Compound  Case  Theory  Remark  Result
clean (0001) facet of Ru  reaction [C2H3O2]* + AlMe3 → Me* + [C2H3O2]AlMe2* (AlMe3 = trimethylaluminium) at a full inhibitor layer of acetic acid (bound by AcOH → C2H3O2* + ½ H2; 7.6 per nm²), supercell area 1.57 nm², p_gas = 10 Pa  transition-state theory on rev-vdW-DF2//r2SCAN+rVV10  not checked against measurements; with estimated vibrations  Arrhenius E_a of the reaction from the adsorbed state at 250 °C 1.77 eV; log10 of the rate constant from the adsorbed state in s⁻¹ at 250 °C -3.9; log10 of the forward turnover frequency in s⁻¹ at 250 °C, neglecting the reverse reaction -11.8
methylated amorphous SiO2 (a model of SiOCH), with 2.8 Si-CH3 and 1.4 OH per nm²  reaction [C8H17O3P]H* + RuO4 → [C8H17O3P]ORuO2(OH)* at a full inhibitor layer of octylphosphonic acid (bound by OctPO3H2 + OH* → PC8H18O3* + H2O; 0.7 per nm²), 1.45 nm² cell, gas at 10 Pa  transition-state theory on optB88-vdW//r2SCAN+rVV10  not checked against measurements; one patch of a glass that a learned potential made; the slab may have a lower form; with estimated vibrations  Arrhenius E_a of the reaction from the adsorbed state at 250 °C 0.87 eV; log10 of the rate constant from the adsorbed state in s⁻¹ at 250 °C 3.8; log10(k_−1/s⁻¹) for the reverse step at 250 °C -2.5; decadic logarithm of the reaction probability per incident molecule at 250 °C -8.0
a-HfO₂ with a surface OH coverage of 6.7 per nm²  reaction O-H* + HfCp(OMe)3 → O-Hf(C5H5)(OMe)2* + MeOH (HfCp(OMe)3 = (cyclopentadienyl)trimethoxohafnium), supercell area 1.19 nm², p_gas = 10 Pa  transition-state theory on HSE06-D3(BJ)//r2SCAN+rVV10  r2SCAN+rVV10 missed its lab check on sticking probabilities; one patch of a glass that a learned potential made  Arrhenius E_a of the reaction from the adsorbed state at 250 °C 0.77 eV; log10 of the rate constant from the adsorbed state in s⁻¹ at 250 °C 6.3; decadic logarithm of the reaction probability per incident molecule at 250 °C 0.0
clean (0001) facet of Co  reaction MoO2Cl2 → MoO2Cl* + Cl* at a full inhibitor layer of 3-hexyne (bound by hexyne → C6H9* + ½ H2; 3.4 per nm²), less one molecule per cell,, supercell area 1.47 nm², p_gas = 10 Pa  transition-state theory on rev-vdW-DF2//r2SCAN+rVV10  not checked against measurements; from a constrained structure, not a true saddle; the reference layer relaxed to a lower form; with estimated vibrations  Arrhenius E_a of the reaction from the adsorbed state at 400 °C 0.01 eV; log10 of the rate constant from the adsorbed state in s⁻¹ at 400 °C 13.1; log10(k_−1/s⁻¹) for the reverse step at 400 °C 12.8; log10 of the forward turnover frequency in s⁻¹ at 400 °C, neglecting the reverse reaction 4.2
bare Cu(111)  reaction [C4H9S]* + Si2Cl6 → Cl* + [C4H9S]Si(SiCl3)Cl2 at a full inhibitor layer of butanethiol (bound by BuSH → C4H9S* + ½ H2; 6.1 per nm²), less one molecule per cell,, 1.48 nm² cell, gas at 10 Pa  transition-state theory on rev-vdW-DF2//r2SCAN+rVV10  not checked against measurements; with estimated vibrations  Arrhenius E_a of the reaction from the adsorbed state at 400 °C 2.16 eV; log10 of the rate constant from the adsorbed state in s⁻¹ at 400 °C -3.2; log10(k_−1/s⁻¹) for the reverse step at 400 °C 1.7; decadic logarithm of the reaction probability per incident molecule at 400 °C -17.1
amorphous Si₃N₄ film surface with NH₂ and NH site densities of 4.3 and 4.3 nm⁻², respectively  reaction N-H* + Hf(OiPr)4 → N-Hf(OiPr)3* + iPrOH (Hf(OiPr)4 = tetraisopropoxohafnium) at a full inhibitor layer of acetic acid (bound by AcOH + NH2* → C2H3O2* + NH3; 4.3 per nm²), supercell area 1.16 nm², p_gas = 10 Pa  transition-state theory on ωB97M-V//r2SCAN+rVV10  not checked against measurements; crowded by its periodic images; its edge-sharing tetrahedra may be unusually reactive; one patch of a glass that a learned potential made; the slab has a lower form; with estimated vibrations  Arrhenius E_a of the reaction from the adsorbed state at 250 °C 1.63 eV; log10 of the rate constant from the adsorbed state in s⁻¹ at 250 °C -2.6
amorphous Al2O3 with 7.2 OH per nm²  reaction OH* + AcOH → OAc* + H2O (AcOH = acetic acid), 1.11 nm² cell, gas at 10 Pa  transition-state theory on ωB97M-V//r2SCAN+rVV10  r2SCAN+rVV10 missed its lab check on sticking probabilities; includes a surface proton's move; one patch of a glass that a learned potential made; the slab has a lower form; with estimated vibrations  Arrhenius E_a of the reaction from the adsorbed state at 250 °C 0.60 eV; log10 of the rate constant from the adsorbed state in s⁻¹ at 250 °C 7.6
bare TiN(100)  reaction [C4H7O]* + Mo(PhEt)2 → [C4H7O]Mo(PhEt)* + PhEt (Mo(PhEt)2 = bis(ethylbenzene)molybdenum) at a full inhibitor layer of butanal (bound by butanal → C4H7O* + ½ H2; 5.6 per nm²), less one molecule per cell,, 1.78 nm² cell, gas at 10 Pa  transition-state theory on r2SCAN+rVV10  not checked against measurements; from a constrained structure, not a true saddle; the true top may be higher; with estimated vibrations  Arrhenius E_a of the reaction from the adsorbed state at 250 °C 1.33 eV; log10 of the first-order pre-exponential factor for reaction of the adsorbed species in s⁻¹ at 250 °C 12.8; log10 of the rate constant from the adsorbed state in s⁻¹ at 250 °C 0.0; decadic logarithm of the reaction probability per incident molecule at 250 °C -14.9
clean (110) facet of W  reaction Mo(cht)(CO)3 → C10H7MoO3* + H* (by C-H scission; Mo(cht)(CO)3 = tricarbonyl(cycloheptatriene)molybdenum), supercell area 1.13 nm², p_gas = 10 Pa  transition-state theory on r2SCAN+rVV10  this method missed its lab check on sticking probabilities; the adsorbed molecule has a nearly broken bond  Arrhenius E_a of the reaction from the adsorbed state at 250 °C 0.33 eV; log10 of the first-order pre-exponential factor for reaction of the adsorbed species in s⁻¹ at 250 °C 12.9; log10 of the rate constant from the adsorbed state in s⁻¹ at 250 °C 9.7
bare Mo(110)  reaction Ru(tmm)(CO)3 → Ru(tmm)(CO)2* + CO* (Ru(tmm)(CO)3 = tricarbonyl(trimethylenemethane)ruthenium) at a full inhibitor layer of (dimethylamino)trimethylsilane (bound by SiMe3(NMe2) → SiC5H14N* + ½ H2; 2.0 per nm²), less one molecule per cell,, 1.54 nm² cell, gas at 10 Pa  transition-state theory on r2SCAN+rVV10  not checked against measurements; from a constrained structure, not a true saddle; with estimated vibrations  Arrhenius E_a of the reaction from the adsorbed state at 250 °C 0.60 eV; log10 of the first-order pre-exponential factor for reaction of the adsorbed species in s⁻¹ at 250 °C 13.1; log10 of the rate constant from the adsorbed state in s⁻¹ at 250 °C 7.3; log10(k_−1/s⁻¹) for the reverse step at 250 °C 12.3; log10 of the forward turnover frequency in s⁻¹ at 250 °C, neglecting the reverse reaction 4.2